DFT results

SevenNet-0 (machine-learned potential) gives a neutral N vacancy (site 2 of 2) in Ta5C2N3 [P-6m2] (40-atom cell, from the pure elements) an energy of formation of 3.23 eV.

DFT (r2SCAN) predicts that substitutional zinc on the titanium site (ZnTi) in tetragonal SrTiO3 [I4/mcm] (substituted fraction x = 1/8) has a cell parameter a of 5.530 Å, a unit-cell parameter c of 7.833 Å, an avg. dopant–NN distance (6 neighbors) of 2.012 Å and a relative change in mean atomic volume of 0.514 %.

DFT (PBEsol) gives KMnCl3 [P21/m] (remark: not the ground state) a highest spin moment of any atom of 4.284 μ_B. When KMnCl3 (β, Pnma) is measured, the ordered moment is 3.78 μB (for Mn, spiral magnetic structure).

HLE16 predicts that AlPS4 [C2/m] has an average high-frequency dielectric constant of 4.476 and a zero-frequency electronic refractive index (directional average) of 2.116.

PET-OMAD-S (machine-learned potential) gives LiScIrSb [F-43m] an isotropic aggregate VP of 4.604 km s⁻¹, a speed of sound (shear waves, polycrystal) of 2.464 km s⁻¹ and a θD from elastic constants of 323.7 K.

DFT (r2SCAN) predicts that the (110) face of LiPdH [P4/mmm] (15.6 Å thick film) has a work function Φ of 3.38 eV.

r2SCAN+D3(BJ)-ATM+SOC predicts that the (100) face of CaPtAl [Pnma] (10.6 Å thick film) has a work function Φ of 4.08 eV.

WC predicts that substitutional zinc on the cadmium site (ZnCd) (site 1 of 2) in ordered Mg0.25Cd0.75Te [Amm2] (substituted fraction x = 1/12) has a calculated largest energy gap near the Fermi level of 1.060 eV and a calculated HOMO-LUMO gap of 1.060 eV.

DFT (r2SCAN) predicts that Mg substituting for Au in BaLaAuTe3 [Cmcm] (1 in 6) has a calculated largest energy gap near the Fermi level of 1.262 eV and a calculated HOMO-LUMO gap of 0.000 eV.

hybrid DFT (HSE06) predicts that the neutral barium vacancy (VBa) in BaPt2Ga2 [P4/nmm] (30 atoms/cell) has a mean density of states in a window of roughly ±0.4 eV centred on EF of 0.428 states/eV per atom.

DFT (PBEsol) predicts that the (100) face of HfZr2Ga2 [P4/mbm] (7.2 Å thick film) has a γ_surf of 2.27 J/m².

DFT (r2SCAN) gives the (11-20) surface of PtAg3 [R-3m] (7.0 Å film) an average nearest-neighbor distance of 2.752 Å, a vertical distance between the film's topmost and bottommost nuclei of 5.739 Å and a minimum distance between any two atoms of 2.564 Å.